Computed values

fluorinated (-111)-oriented slab of monoclinic HfO2 with 18.3 × 10¹⁴ fluorine atoms per cm², ligand transfer F* + Hhfac → hfac* + HF, which hands hfac to a top Hf atom (originally bonded to 5 F and 3 O), 1.31 nm² supercell
functional: RPBE//r2SCAN+rVV10
remark: r2SCAN+rVV10 missed its lab check on barriers; includes a rearrangement after desorption; the barrier may be largely the molecule's release from another site; the starting site has a lower form; the surface is metastable, as it has a lower form
overall barrier (largest rise from any state to a later one, desorption included): 2.02 eV

outward migration of atomic chlorine at the aluminum-terminated (100) surface of RuAl, Cl areal density 1.4 nm⁻², from the energetically preferred site 2.15–4.3 Å below the surface to that in the top 2.15 Å
functional: r2SCAN+rVV10 on rescaled rev-vdW-DF2 geometries
remark: not checked against measurements; the saddle leads to a state with a displaced host atom
overall barrier (without zero-point energy): 1.08 eV